HSE06 run on PdRb₂Cl₃F [Amm2] finished: calculated direct band gap = 3.23 eV, bandgap calculated with spin–orbit coupling (SOC) = 3.18 eV
HSE06 run on CuTlF₄ [I4/mcm] finished: maximum absolute site-projected moment within Cu spheres = 0.79 μ_B, maximum absolute site-projected moment within Tl spheres = 0.12 μ_B